According to r2SCAN, Cu3AsS2Se2 [Fmm2] has a density of states within about 0.4 eV of the Fermi level of 0.274 states/eV per atom. According to r2SCAN, a gold atom occupying a nickel lattice site in Rh3NiZn4 [P4/mmm] (site fraction 1/4) has a density of states within about 0.4 eV of the Fermi level of 0.507 states/eV per atom. According to v2-sregTM, CuTeSe [P213] has a density of states within about 0.4 eV of the Fermi level of 0.637 states/eV per atom. According to r2SCAN, a neutral carbon interstitial in Ta2W3C5 [P-6m2] (supercell of 40 atoms) has a density of states within about 0.4 eV of the Fermi level of 0.307 states/eV per atom. According to rVV10, an antimony atom occupying a selenium lattice site (site 1 of 4) in TaW3S4Se4 [Cm] (dopant: Sb, 25%) has a density of states within about 0.4 eV of the Fermi level of 0.265 states/eV per atom. At the TM level, a manganese atom occupying a chromium lattice site (site 1 of 2) in TiCrN2 [P-3m1] (site fraction 1/12) (remark: not the ground state) shows a density of states within about 0.4 eV of the Fermi level of 0.453 states/eV per atom, a spin polarisation near the Fermi level of 25.15 %, a net spin moment of the cell of 32.35 μB and a largest spin moment on one atom of 3.356 μB. According to LDA, a gold atom occupying a copper lattice site (next to 5 In and 9 Ni) in Ni5Cu3In4 [P3m1] (site fraction 1/9) has a density of states within about 0.4 eV of the Fermi level of 0.570 states/eV per atom. At the PBEsol level, Ta3Cr5N4 [P4mm] (remark: doubtful) shows a density of states within about 0.4 eV of the Fermi level of 0.407 states/eV per atom, a spin polarisation near the Fermi level of 7.58 % and a largest spin moment on one atom of 1.958 μB. According to r2SCAN, an arsenic atom occupying an antimony lattice site in ordered Ga0.5Al0.5Sb [C222] (site fraction 1/16) (remark: doubtful: the cells may differ in a second way, such as a distortion that only some of them made, so their differences needn't come from the stated change) has a density of states within about 0.4 eV of the Fermi level of 0.340 states/eV per atom. According to mBEEF, neutral antisite bismuth on the calcium sublattice (site 2 of 2) in Ca2SnBiO6 [R3] (supercell of 30 atoms) has a density of states within about 0.4 eV of the Fermi level of 0.107 states/eV per atom. At the r2SCAN+rVV10 level, LaPt5Sb [P-1] shows a density of states within about 0.4 eV of the Fermi level of 0.509 states/eV per atom. At the SOGGA level, Fe3Co2Ni3 [P3m1] shows a density of states within about 0.4 eV of the Fermi level of 1.260 states/eV per atom, a spin polarisation near the Fermi level of -28.62 % and a largest spin moment on one atom of 2.354 μB. At the AM05 level, neutral hydrogen at an interstitial site in Pt4PdCu4 [I4/mmm] (supercell of 27 atoms) shows a density of states within about 0.4 eV of the Fermi level of 0.764 states/eV per atom. At the PBEsol level, Sn substituting for Al (site 4 of 4) in WMoPtAl9 [P312] (1 in 27) shows a density of states within about 0.4 eV of the Fermi level of 0.432 states/eV per atom. At the LDA level, Pd6BC [P312] shows a density of states within about 0.4 eV of the Fermi level of 0.427 states/eV per atom. At the r2SCAN level, CaNiCuSi2 [I-4m2] shows a density of states within about 0.4 eV of the Fermi level of 0.458 states/eV per atom.